Calculated properties

perovskite phase of NaTaO3, (111) film at -2% biaxial strain, space group P21/c, pseudocubic axes a ≤ b ≤ c by DFT (LDA) (remark: the same calculation in PBEsol on the r2SCAN+rVV10 structure missed its lab check) => optical permittivity along a 5.30, optical permittivity along b 5.29, optical permittivity along c 5.29
rock-salt MgO co-substituted with 2 B at Mg sites and 2 N at O sites in 16 formula units, lowest arrangement found, stress-free, space group Cc, pseudocubic axes a ≤ b ≤ c by DFT (LDA) (remark: the same calculation in PBEsol on the r2SCAN+rVV10 structure missed its lab check; the rock-salt cell is probably only metastable) => optical permittivity along a 3.20, optical permittivity along b 3.30, optical permittivity along c 3.25
Ruddlesden-Popper Sr5Ti4O13 with 1 Sr replaced by Ba per 2 formula units, stress-free, space group C2, the ideal Ruddlesden-Popper cell's axes a ≤ b by DFT (LDA) (remark: the same calculation in PBEsol on the r2SCAN+rVV10 structure missed its lab check) => optical permittivity along a 5.92, optical permittivity along b 5.92, optical permittivity along c 5.72
superlattice of alternating (001) layers of perovskite SrTiO3 and SrZrO3, 3 and 1 cation planes in turn, stress-free, space group Pc, pseudocubic axes a ≤ b by PBEsol on r2SCAN+rVV10 geometries (remark: this method missed its lab check; its symmetry isn't settled) => optical permittivity along a 5.58, optical permittivity along b 5.58, optical permittivity along c 5.73